DFT results

With ωB97X-D3(BJ), we obtain for gaseous GaI2⁺ (singlet, cation of: gallium diiodide) a Hirshfeld charge on Ga of 0.60 e and a Hirshfeld partial charge on each iodine atom of 0.20 e.
With ωB97X-D3(BJ), we obtain for gaseous GaMeBr⁺ (singlet, cation of: bromo(methyl)gallium) a Hirshfeld charge on Ga of 0.80 e, a methyl ligand Hirshfeld charge q(Me) of 0.13 e and a Hirshfeld charge on Br of 0.07 e.
With ωB97X-D3(BJ), we obtain for gaseous Ga(SiCl3)Cl2⁻ (doublet, anion of: dichloro(trichlorosilyl)gallium) a Hirshfeld charge on Ga of 0.08 e, a Hirshfeld charge on the trichlorosilyl ligand of -0.37 e, a q_Hirshfeld of each terminal Cl on the central Ga of -0.35 e, a Hirshfeld spin population on the Ga atom of 0.65, a Hirshfeld spin population on the trichlorosilyl ligand of 0.19 and a Hirshfeld spin density on each terminal Cl of the central Ga atom of 0.08.
With ωB97X-D3(BJ), we obtain for gaseous GaCl2I⁻ (doublet, anion of: dichloroiodogallium) a Hirshfeld charge on Ga of 0.11 e, a Hirshfeld partial charge on each chlorine atom of -0.38 e, a Hirshfeld charge on I of -0.36 e, a Hirshfeld spin population on the Ga atom of 0.64, a Hirshfeld spin density on each chlorine atom of 0.10 and a Hirshfeld spin population on the I atom of 0.16.
Calculations on gaseous Ga(GeH3)Cl2⁺ (doublet, cation of: dichloro(germyl)gallium) with ωB97X-D3(BJ) yield a Hirshfeld charge on Ga of 0.59 e, a Hirshfeld charge on the germyl ligand of 0.47 e, a Hirshfeld partial charge on each chlorine atom of -0.03 e, a Hirshfeld spin population on the Ga atom of 0.25, a Hirshfeld spin population on the germyl ligand of 0.50 and a Hirshfeld spin density on each chlorine atom of 0.13.
Calculations on gaseous Ga(OAc)2⁻ (singlet, rearranged, anion of: bis(acetato)gallium) with ωB97X-D3(BJ) yield a Hirshfeld charge on Ga of 0.11 e.
With ωB97X-D3(BJ), we obtain for gaseous GaCl(OH)⁻ (singlet, anion of: chloro(hydroxo)gallium) a Hirshfeld charge on Ga of -0.07 e, a Hirshfeld charge on Cl of -0.52 e and a Hirshfeld charge on the OH ligand of -0.41 e.
Calculations on gaseous GaCpCl2 (name: dichloro(cyclopentadienyl)gallium) with ωB97X-D3(BJ) yield a Hirshfeld charge on Ga of 0.48 e, a charge on the Cp moiety from Hirshfeld population analysis of -0.03 e, a least positive Hirshfeld charge at a single Cl center of -0.23 e and a most positive Hirshfeld charge on a single Cl atom of -0.21 e.